Formula  Symmetry  Case  Functional  Remark  Activation energy for diffusion with a frozen-in vacancy concentration [eV]
trigonal Al₃Ni₂  P3̄m1, no. 164  Nb diffusion via vacancies, on Al's site, paired with a vacancy of Al  PBEsol on r2SCAN geometries  the same calculation in r2SCAN missed its lab check; a structure wasn't relaxed in its final electronic state; an upper bound  0.40
cubic NiSi₂  Fm3̄m, no. 225  Cu diffusion via vacancies, on Si's site, paired with a vacancy of Si  RPBE on r2SCAN geometries  the same calculation in r2SCAN missed its lab check  1.51
cubic AlRu  Pm3̄m, no. 221  Ir diffusion via vacancies, on Al's site, paired with a vacancy of Al  r²SCAN  this method missed its lab check; an upper bound; the vacancy wasn't relaxed in its final electronic state  3.21
tetragonal Al₃Nb  I4/mmm, no. 139  Na diffusion via vacancies, on Al's site, paired with a vacancy of Al  optB86b-vdW on r2SCAN geometries  the same calculation in r2SCAN missed its lab check; an upper bound  1.26
orthorhombic Mo₂C  Pbcn, no. 60  Bi diffusion via vacancies, on Mo's site, paired with a vacancy of Mo, axes a < c < b  RPBE on r2SCAN geometries  the same calculation in r2SCAN missed its lab check  1.98
cubic ZrN  Fm3̄m, no. 225  Bi diffusion via vacancies, on Zr's site, paired with a vacancy of Zr  RPBE on r2SCAN geometries  the same calculation in r2SCAN missed its lab check  3.65
tetragonal WSi₂  I4/mmm, no. 139  Os diffusion via vacancies, on W's site, paired with a vacancy of W  RPBE on r2SCAN geometries  the same calculation in r2SCAN missed its lab check; may not be converged with the cell's size; an upper bound  6.18
orthorhombic Ni₂Si  Pnma, no. 62  Ta diffusion via vacancies, on Ni's site, paired with a vacancy of Ni, axes b < a < c  r²SCAN  this method missed its lab check  1.50
trigonal Nb₂N  P3̄1m, no. 162  Sb diffusion via vacancies, on Nb's site, paired with a vacancy of Nb  r²SCAN  this method missed its lab check  2.61
orthorhombic RhSi  Pnma, no. 62  K diffusion via vacancies, on Si's site, paired with a vacancy of Si, axes b < a < c  PBEsol on r2SCAN geometries  the same calculation in r2SCAN missed its lab check  0.73
Mo3Al  Pm-3n  Na migration by the vacancy mechanism, on Mo's site, paired with a vacancy of Mo  RPBE on r2SCAN geometries  the same calculation in r2SCAN missed its lab check; an upper bound  2.31
tetragonal TaTiN₂  I4₁/amd, no. 141  N-vacancy-assisted migration of N-site Pt, an ordered alloy  RPBE on r2SCAN geometries  the same calculation in r2SCAN missed its lab check  2.12
hexagonal AlTi₂N  P6₃/mmc, no. 194  Pd diffusion via vacancies, on Al's site, paired with a vacancy of Al  optB86b-vdW on r2SCAN geometries  the same calculation in r2SCAN missed its lab check  0.82
hexagonal NbN  P6̄m2, no. 187  Ni diffusion via vacancies, on N's site, paired with a vacancy of N  optB86b-vdW on r2SCAN geometries  the same calculation in r2SCAN missed its lab check  1.75
Pd2Si  P-62m  Sc migration by the vacancy mechanism, on Pd's site, paired with a vacancy of Pd  r²SCAN  this method missed its lab check  1.10
cubic RuSi  Pm3̄m, no. 221  Pd diffusion via vacancies, on Ru's site, paired with a vacancy of Ru  r²SCAN  this method missed its lab check; may not be converged with the cell's size; an upper bound  3.54